Computed values

Formula & Space group & System & Functional & Result \\
\hline
monoclinic WMo$_{2}$N$_{3}$ & #12 & uniaxially strained by -1.2% along [001] & SevenNet-0 (machine-learned potential) & E$_{strained}$ − E$_{unstrained}$ 3.134 meV atom⁻¹; uniaxial stress σ (positive in tension) -8.037 GPa \\
WO3 & Pm-3m & +3% biaxial strain in the (001) plane, other dimensions held & DFT-PBE & E$_{strained}$ − E$_{unstrained}$ 45.96 meV atom⁻¹; average in-plane normal stress (+ tensile, − compressive) 16.22 GPa \\
monoclinic InAu$_{7}$O$_{4}$ & #12 & +3% biaxial strain in (100), no Poisson relaxation & TPSS & E$_{strained}$ − E$_{unstrained}$ 13.14 meV atom⁻¹; average in-plane normal stress (+ tensile, − compressive) 3.650 GPa \\
orthorhombic SnSiO$_{4}$ & #65 & +2.25% shear, axes [100] and [010] & rigid-ion Morse (force field) & E$_{strained}$ − E$_{unstrained}$ 1.688 meV atom⁻¹; tangential stress 2.359 GPa \\
HfZrTi2O8 & Pm & -1% uniaxial strain along [001] & PET-OMAD-S (machine-learned potential) & E$_{strained}$ − E$_{unstrained}$ 0.207 meV atom⁻¹; uniaxial stress σ (positive in tension) -0.303 GPa \\
trigonal SnGeSi & #164 & uniaxially strained by -0.75% along [11$\bar{2}$0] & GFN1-xTB (tight binding) & E$_{strained}$ − E$_{unstrained}$ 0.352 meV atom⁻¹; uniaxial stress σ (positive in tension) -0.544 GPa \\
trigonal CaZrO$_{3}$ & #156 & +2% biaxial strain in (0001), no Poisson relaxation & rigid-ion Morse (force field) & E$_{strained}$ − E$_{unstrained}$ 14.78 meV atom⁻¹; average in-plane normal stress (+ tensile, − compressive) 8.685 GPa \\
rhombohedral Al$_{4}$C$_{3}$ & - & (0001) in-plane biaxial strain of +1.5% & PET-OMat-S+D3(BJ) (machine-learned potential) & E$_{strained}$ − E$_{unstrained}$ 6.770 meV atom⁻¹; average in-plane normal stress (+ tensile, − compressive) 6.117 GPa \\